DFT results

We ran ωB97M-V/SMD//B3LYP-D4 with 12 explicit outer waters plus a DLPNO-CCSD(T) correction found without them on [Al(H2O)6]^3+ + CO3^2- = [Al(HCO3)(OH)(H2O)4]^+ + H2O (aqueous) (ligand, in any protonation state: carbonate) (remark: the same calculation in ωB97M-V/SMD missed its lab check; the method's mean absolute error on like measurements is 2.3 log units) and found that its lg K for complex formation at 25 °C is 10.6.
When the displacement of 2 H2O from [Ni(H2O)6]²⁺(aq) by C2O4²⁻(aq) to form [Ni(C2O4)(H2O)4](aq) (ligand, in any protonation state: oxalate) is calculated with r2SCAN-D4/SMD//B3LYP-D4 with 12 explicit outer waters (remark: the same calculation in ωB97M-V/SMD missed its lab check; the method's mean absolute error on like measurements is 1.9 log units), the lg K for complex formation at 25 °C is 9.8.
When the aqueous equilibrium [Ir(H2O)6]³⁺ + NO3⁻ ⇌ [Ir(NO3)(H2O)5]²⁺ + H2O (ligand, in any protonation state: nitrate) is calculated with PBE0-D3(BJ)/SMD//B3LYP-D4 with 12 explicit outer waters (remark: the same calculation in ωB97M-V/SMD missed its lab check; the method's mean absolute error on like measurements is 2.2 log units), the lg K for complex formation at 25 °C is 0.1.
We ran PBE0-D3(BJ)/SMD//B3LYP-D4 with 12 explicit outer waters on the aqueous equilibrium [Cu(HO2)2(H2O)3] + HO2⁻ ⇌ [Cu(HO2)3(H2O)2]⁻ + H2O (ligand, in any protonation state: peroxide) (remark: the same calculation in ωB97M-V/SMD missed its lab check; the method's mean absolute error on like measurements is 2.2 log units) and found that its lg K for complex formation at 25 °C is 1.2.
When the aqueous equilibrium [Cd(H2O)7]²⁺ + C6H5O7³⁻ ⇌ [Cd(C6H5O7)(H2O)5]⁻ + 2 H2O (ligand, in any protonation state: citrate) is calculated with ωB97M-V/SMD//B3LYP-D4 with 12 explicit outer waters (remark: this method missed its lab check; the method's mean absolute error on like measurements is 1.8 log units), the lg K for complex formation at 25 °C is 9.4 and the ΔrG⦵(25 °C) is -53.8 kJ mol⁻¹.
We ran DLPNO-CCSD(T)/CBS//B3LYP-D4 plus ωB97M-V/SMD solvation with no outer waters on the aqueous equilibrium [AlF4(H2O)2]⁻ + F⁻ ⇌ [AlF5(H2O)]²⁻ + H2O (remark: the same calculation in ωB97M-V/SMD missed its lab check; the method's mean absolute error on like measurements is 9.5 log units) and found that its lg K for complex formation at 25 °C is 11.0.
We ran ωB97M-V/SMD//B3LYP-D4 with 12 explicit outer waters plus a DLPNO-CCSD(T) correction found without them on the formation of [Ga(C3H4N2)(OH)(H2O)4]²⁺ from [Ga(H2O)6]³⁺ and C3H3N2⁻ in aqueous solution with release of H2O (ligand, in any protonation state: imidazole) (remark: the same calculation in ωB97M-V/SMD missed its lab check; the method's mean absolute error on like measurements is 2.3 log units) and found that its lg K for complex formation at 25 °C is 18.7.
When the complexation equilibrium [Fe(H2O)6]²⁺ + C2H4NO2⁻ ⇌ [Fe(C2H4NO2)(H2O)4]⁺ + 2 H2O in water (ligand, in any protonation state: glycinate) is calculated with r2SCAN-D4/SMD//B3LYP-D4 with 12 explicit outer waters (remark: the same calculation in ωB97M-V/SMD missed its lab check; the method's mean absolute error on like measurements is 1.9 log units), the lg K for complex formation at 25 °C is 4.5.
We ran ωB97M-V/SMD//B3LYP-D4 with 12 explicit outer waters plus a DLPNO-CCSD(T) correction found without them on the aqueous equilibrium [Cu(H2O)4]⁺ + C2H4N4 ⇌ [Cu(C2H4N4)(H2O)2]⁺ + 2 H2O (ligand, in any protonation state: 3-amino-1,2,4-triazole) (remark: the same calculation in ωB97M-V/SMD missed its lab check; the method's mean absolute error on like measurements is 2.3 log units; a structure keeps a stray imaginary mode) and found that its lg K for complex formation at 25 °C is 8.4.
We ran r2SCAN-D4/SMD//B3LYP-D4 with no outer waters on the complexation equilibrium [Cd(H2O)7]²⁺ + C3H3N2⁻ ⇌ [Cd(C3H3N2)(H2O)5]⁺ + 2 H2O in water (ligand, in any protonation state: pyrazole) (remark: the same calculation in ωB97M-V/SMD missed its lab check; the method's mean absolute error on like measurements is 8.8 log units) and found that its lg K for complex formation at 25 °C is 13.0.
When the aqueous equilibrium [Y(H2O)8]³⁺ + C2H4O7P2⁴⁻ ⇌ [Y(C2H5O7P2)(OH)(H2O)6]⁻ + H2O (ligand, in any protonation state: 1-hydroxyethane-1,1-diphosphonate) is calculated with ωB97M-V/SMD//B3LYP-D4 with no outer waters (remark: this method missed its lab check; the method's mean absolute error on like measurements is 8.1 log units), the lg K for complex formation at 25 °C is 26.6 and the ΔrG⦵(25 °C) is -151.6 kJ mol⁻¹.
We ran r2SCAN-D4/SMD//B3LYP-D4 with no outer waters on the aqueous equilibrium [MoF6(H2O)] + F⁻ ⇌ [MoF7]⁻ + H2O (remark: the same calculation in ωB97M-V/SMD missed its lab check; the method's mean absolute error on like measurements is 8.8 log units) and found that its lg K for complex formation at 25 °C is 24.3.
When [HfF2(H2O)6]²⁺ + F⁻ = [HfF3(H2O)5]⁺ + H2O in aqueous solution is calculated with r2SCAN-D4/SMD//B3LYP-D4 with no outer waters (remark: the same calculation in ωB97M-V/SMD missed its lab check; the method's mean absolute error on like measurements is 8.8 log units; a structure keeps a stray imaginary mode), the lg K for complex formation at 25 °C is 24.8.
We ran PBE0-D3(BJ)/SMD//B3LYP-D4 with no outer waters on C3H2O4²⁻ coordination to aqueous [In(C3H2O4)(H2O)4]⁺ forming [In(C3H2O4)2(H2O)2]⁻ with loss of 2 H2O (ligand, in any protonation state: malonate) (remark: the same calculation in ωB97M-V/SMD missed its lab check; the method's mean absolute error on like measurements is 8.8 log units; a structure keeps a stray imaginary mode) and found that its lg K for complex formation at 25 °C is 17.9.
When the reaction [Cr(H2O)6]³⁺ + C3H4N2 ⇌ [Cr(C3H4N2)(H2O)5]³⁺ + H2O in aqueous solution (ligand, in any protonation state: imidazole) is calculated with ωB97M-V/SMD//B3LYP-D4 with no outer waters (remark: this method missed its lab check; the method's mean absolute error on like measurements is 8.1 log units), the lg K for complex formation at 25 °C is 6.6 and the ΔrG⦵(25 °C) is -37.9 kJ mol⁻¹.
We ran r2SCAN-D4/SMD//B3LYP-D4 with 12 explicit outer waters on the binding of SO3²⁻ to [Ni(H2O)6]²⁺ yielding [Ni(SO3)(H2O)5] + H2O in aqueous solution (ligand, in any protonation state: sulfite) (remark: the same calculation in ωB97M-V/SMD missed its lab check; the method's mean absolute error on like measurements is 1.9 log units) and found that its lg K for complex formation at 25 °C is 7.6.